First-principles data

| Compound | Theory | Band offset VBM(film) − VBM(substrate) [eV] | Band offset CBM(film) − CBM(substrate) [eV] |
|---|---|---|---|
| rock-salt LiF(100)/cubic Si(100) heterojunction | r²SCAN+rVV10 with HSE06 band edges | -4.70 | 6.03 |